First-principles data

Crystal; Symmetry; Case; Functional; Remark; Result
Ba2PtH4; I4/mmm; on the lattice of Sr2PtH4; DFT (PBEsol); -; lowest ω_opt(Γ) (< 0 if imaginary) 81.60 cm⁻¹
RbCl₂; I4/mmm; -; DFT (r2SCAN); -; formation energy per atom -1.54 eV atom⁻¹
Ga₂PBi; I4̄2d; -; hybrid DFT (HSE06); -; cell volume per atom 25.4 Å³/atom
Cd₃HgSeTe₃; Amm2; -; DFT (LDA); -; calculated bandgap 0.00 eV
XA-type Fe₂CoSi; -; +0.75% (001) biaxial strain; HISS; doubtful: the run may have ended in a false, metastable or unconverged electronic or spin state; "electronic DOS in a window of about ±0.2 eV centered on the Fermi energy 0.502 states/eV per atom; spin polarization around the Fermi energy -55.31 %; max. atomic spin moment m_s 3.130 Bohr magnetons; strain energy 1.006 meV per atom; ⟨σ_∥⟩ (tension positive) 2.051 GPa"
Au₃VSSe₃; R3m; -; hybrid DFT (HSE06); -; "D_calc 6.987 g/cm³; ⟨d_NN⟩ 2.373 Å; a-axis length 8.393 Å; lattice constant c 10.64 Å; Au-site bond length averaged over the 4 nearest neighbours 2.531 Å"
BeCd3S2Se2; R3m; +0.5% biaxial strain in the (10-10) plane; DFT (PBEsol); doubtful; "average high-frequency dielectric constant 6.790; long-wavelength index of refraction (isotropic average) 2.606"
RhIr₂; I4/mmm; -; vdW-DF2; -; "electronic DOS in a window of about ±0.2 eV centered on the Fermi energy 1.273 states/eV per atom; avg. Fermi velocity v_F 5.119 10⁵ m/s"
RbBaSb; P4/nmm; -; DFT (r2SCAN); -; CBM effective mass 0.29 m_0
Nb₃Mo₃N₄; P4mm; -; PET-OMat-S (machine-learned potential); -; "c44 95.86 GPa; ν_VRH 0.299; longitudinal sound velocity v_l (polycrystalline) 7.370 km/s; v_t (polycrystal) 3.943 km/s; elastic Debye temperature θ_D 574.9 K"
Pt3Ga; Pm-3m; on the lattice of Pt3Sn; mBEEF; -; calculated bandgap 0.00 eV
Fe₂Co; P3̄m1; -; WC; -; "electronic DOS in a window of about ±0.2 eV centered on the Fermi energy 0.437 states/eV per atom; spin polarization around the Fermi energy -14.75 %; max. atomic spin moment m_s 2.719 Bohr magnetons"
Nb₃Ru₄Ag; I4/mmm; in the unit cell of Nb₃Ru₄Cu; DFT (r2SCAN); -; electron-phonon resistivity at 300 K 38.5 μΩ-cm
Mg₃BeSe₄; P4̄3m; -; DFT (LDA); -; incompressibility 58 GPa
CsK3GaI5; P1; -; SG4; doubtful: it includes the strain energy of another functional's geometry; formation energy per atom -1.27 eV atom⁻¹
ZnTeO₄; P2/c; +3.6% (010) biaxial strain; DFT (PBEsol); -; calculated smallest direct gap 0.645 eV
Nb4SiC2P; P-6m2; -; SCAN; doubtful: it includes the strain energy of another functional's geometry; formation energy per atom -0.75 eV atom⁻¹
Y₂ZrP₃; I4/mmm; +1% equibiaxial strain in (001), other strain components zero; rev-vdW-DF2; -; "electronic DOS in a window of about ±0.2 eV centered on the Fermi energy 0.271 states/eV per atom; strain energy 3.495 meV per atom; ⟨σ_∥⟩ (tension positive) 2.691 GPa"
Ta2CrMn2Re; C2/m; -; PET-OMat-S (machine-learned potential); -; formation energy per atom -0.21 eV atom⁻¹
Zr3S4Se2; P3m1; -; r2SCAN+D3(BJ); -; cell volume per atom 23.6 Å³/atom
NiAs-type AlAs; P63/mmc; -; hybrid DFT (HSE06); doubtful; electronic DOS in a window of about ±0.4 eV centered on the Fermi energy 0.184 states/eV per atom
Ag2ZnPbS4; I-42m; at 3 GPa; DFT (r2SCAN); -; lowest ω_opt(Γ) (< 0 if imaginary) 30.50 cm⁻¹
Pt3SSe2Te3; P3m1; +3% uniaxial strain along [1-100]; HSE06+D3(BJ); -; cell volume per atom 20.7 Å³/atom
NaO₃At; R3c; -; PBEsol0; -; calculated bandgap 3.09 eV